DFT results

Mo5Sb4 in I4/m, Pb_{Sb}, 1 in 12 by r2SCAN+rVV10+SOC → density of states within about 0.4 eV of the Fermi energy 0.571 states/eV per atom
Ni3S2Se2Sn in C2 by r2SCAN → density of states within about 0.4 eV of the Fermi energy 0.759 states/eV per atom
GeMn2 in P6_3/mmc, Ag_{Mn} (11-fold site), 25% Ag by HSE06 → density of states within about 0.4 eV of the Fermi energy 0.311 states/eV per atom, spin polarization near E_F -11.42 %, total spin moment per cell 12.89 μB, maximum spin magnetic moment on a single atom 4.455 μB
AuTi2V in P4/mmm by r2SCAN+rVV10 → density of states within about 0.4 eV of the Fermi energy 1.091 states/eV per atom
In3Te4 in R-3m, I_{Te} (3-fold site), 1 in 16 by HSE06+D3(BJ) → density of states within about 0.4 eV of the Fermi energy 0.197 states/eV per atom
In2Te in P-3m1, Bi_{Te}, 1 in 9 by LDA (remark: doubtful) → density of states within about 0.4 eV of the Fermi energy 0.297 states/eV per atom
Fe2GeNb2Sc2Si3 in Cm by r2SCAN → density of states within about 0.4 eV of the Fermi energy 0.711 states/eV per atom, enthalpy of mixing ΔH_mix from the C2/m end members ScNbFeSi2 and ScNbFeGe2 33.12 meV per atom
Ni2Si3V in P-4m2 by r2SCAN+SOC → density of states within about 0.4 eV of the Fermi energy 0.590 states/eV per atom
Ir3V2Zn in P4/mmm by PBEsol → density of states within about 0.4 eV of the Fermi energy 0.842 states/eV per atom
Ge2Si5Sn5 in P3m1 by LDA → density of states within about 0.4 eV of the Fermi energy 0.121 states/eV per atom
C2CoLa in Amm2 by r2SCAN+rVV10 → density of states within about 0.4 eV of the Fermi energy 0.396 states/eV per atom
HfN4Nb2W in P-6m2, neutral N_{i}, 32-atom cell by AM05 → density of states within about 0.4 eV of the Fermi energy 0.312 states/eV per atom
Al3CoNi2 in P4/mmm, neutral Co_{Al} (site 2 of 3), 48-atom cell by optPBE-vdW → density of states within about 0.4 eV of the Fermi energy 0.553 states/eV per atom, spin polarization near E_F -5.98 %, total spin moment per cell 4.635 μB, maximum spin magnetic moment on a single atom 1.356 μB
NpIrSn in P-62m, Ga substituting for Sn, 16.7% Ga by LDA → density of states within about 0.4 eV of the Fermi energy 2.150 states/eV per atom, spin polarization near E_F 79.97 %, total spin moment per cell 19.28 μB, maximum spin magnetic moment on a single atom 3.077 μB
Ba2Pd4Sb3Sc in P-4m2 by r2SCAN-L → density of states within about 0.4 eV of the Fermi energy 0.573 states/eV per atom
CN3Nb4Ta4 in P3m1, W_{Ta} (site 2 of 4), 1 in 16 by optPBE-vdW → density of states within about 0.4 eV of the Fermi energy 0.429 states/eV per atom